{"compound": "Al5In2P3Sb4", "space_group": "R3m, no. 160", "method": "r2SCAN meta-GGA", "lattice constant a [Å]": 4.233, "lattice constant c [Å]": 72.91, "density [g/cm³]": 4.158, "mean distance to the nearest neighbour [Å]": 2.537}
{"compound": "ScYK2Te4", "space_group": "P2/m, no. 10", "method": "HSE06 hybrid DFT", "lattice constant a [Å]": 7.606, "lattice constant b [Å]": 4.390, "lattice constant c [Å]": 8.565, "density [g/cm³]": 4.391, "mean distance to the nearest neighbour [Å]": 3.125, "β of the conventional cell [°]": 107.2}